formula & space group & case & functional & result \\
\hline
Rb$_4$ZnHgCl$_8$ (rubidium zinc mercury chloride) & Pm & using the Cs$_4$ZnHgCl$_8$ cell parameters & r²SCAN+rVV10 & electron effective mass 0.88 electron masses \\
In$_3$PAsSb & Imm2 & - & PET-MAD-S 1.6+D3(BJ) (machine-learned potential) & elastic Debye temperature 232.0 K \\
AgAs$_{2}$CuS$_{2}$ & No. 31 & -1% uniaxial strain along [100] & PBE+D3 & volume 21.1 Å³ per atom \\
intermetallic Fe$_5$Co$_3$Ni$_2$ & P4/mmm & - & PET-OMat-S (machine-learned potential) & shear modulus (Hill average) 63.45 GPa; Young's modulus (Hill average) 168.3 GPa; elastic constant C11 200.6 GPa; elastic constant C12 132.2 GPa; elastic constant C13 146.2 GPa; elastic constant C33 201.3 GPa \\